LDA on r2SCAN+rVV10 geometries predicts that a free-standing (-111) slab of monoclinic (P21/c) HfO2 with 6 cation layers (adsorbate-free, 2 Sm substituted for Hf and 1 O removed per 44 Å² cell, Sm at the film center) (remark: not checked against measurements) has a solution energy (taking up bixbyite Sm2O3 and giving off monoclinic HfO2) of 0.764 eV per Sm and an absolute value of the change in the vacuum potential jump on dopant incorporation of 0.57 eV.